Computed values

orthorhombic Hg₃BeSeTe₃ (Amm2, orthorhombic), at 1 GPa
functional: r2SCAN
strong-absorption onset (α = 10 μm⁻¹): 1.771 eV
power reflection coefficient at 589 nm: 37.04 %
refractive index at a wavelength of 589 nm: 3.726
extinction coefficient k at 589 nm: 1.156
refractive index at a wavelength of 193 nm: 1.864
extinction coefficient k at 193 nm: 2.054

monoclinic C₄Se₆ (P2₁/c, monoclinic)
functional: r2SCAN+D3(BJ)
strong-absorption onset (α = 10 μm⁻¹): 1.747 eV
power reflection coefficient at 589 nm: 30.69 %
refractive index at a wavelength of 589 nm: 3.135
extinction coefficient k at 589 nm: 0.996
refractive index at a wavelength of 193 nm: 1.953
extinction coefficient k at 193 nm: 0.859

CuBSSe (Cc), +1.6% biaxial strain in the (100) plane, other dimensions held
functional: PBEsol
strong-absorption onset (α = 10 μm⁻¹): 2.572 eV
power reflection coefficient at 589 nm: 32.48 %
refractive index at a wavelength of 589 nm: 3.650
extinction coefficient k at 589 nm: 0.042
refractive index at a wavelength of 193 nm: 2.616
extinction coefficient k at 193 nm: 1.857

monoclinic NiWO₄ (nickel tungsten oxide) (P2/c, monoclinic)
functional: HSE06
strong-absorption onset (α = 10 μm⁻¹): 4.515 eV
power reflection coefficient at 589 nm: 16.41 %
refractive index at a wavelength of 589 nm: 2.362
extinction coefficient k at 589 nm: 0.000
refractive index at a wavelength of 193 nm: 2.311
extinction coefficient k at 193 nm: 1.365